Simulation summary

Q: What does r²SCAN ΔSCF on HSE06 geometries give for an O atom (bonded to 2 Hf at 1.92 to 1.97 Å with an angle of 109°; 3.2 Å from the defect's centre; 0.3 Å into the monoclinic HfO2 from the interface) at an O vacancy (charge -2; 3.5 Å into the monoclinic HfO2 from the interface) in a stack of monoclinic HfO2(001) on amorphous SiO2 (remark: atoms' shifts narrowly missed their lab check; one small model of the interface)?
A: The O 1s core-level shift relative to the mean binding energy inside the defect-free monoclinic HfO2 is -1.74 eV.

Task: estimate the HSE06 ΔSCF on r²SCAN geometries result for vanadium replacing La in hexagonal La2O3 (charge +2, atom: O with 1 V at 1.72 Å and 3 La at 2.68 to 2.95 Å, 1.7 Å from the defect) (remark: such values missed their lab check).
Answer: O 1s BE shift referenced to the same crystallographic site in the pristine host 1.83 eV and O 1s core-level binding energy shift relative to the average over O sites in the perfect crystal 1.96 eV